formula  symmetry  functional  remark  average high-frequency dielectric constant  polarization-averaged long-wavelength refractive index
NaAcPb2Se2S2  Imm2  DFT (PBEsol)  doubtful  11.99  3.463